H-covered GaP(001)-2×2, neutral Bi atom on P's site, one H on each dimer, 1.18 nm² cell
functional: ωB97M-V//r2SCAN+rVV10
remark: r2SCAN+rVV10 missed its lab check
segregation energy from the ninth atomic layer to the top atomic layer (a threefold site next to one anion) (negative if favourable): -1.49 eV
subsurface segregation energy from the ninth to the third atomic plane (negative if favourable): -0.72 eV
fifth-layer segregation energy relative to the ninth atomic layer (negative if favorable): -0.06 eV
segregation energy from the ninth to the seventh atomic layer (negative if favorable): -0.15 eV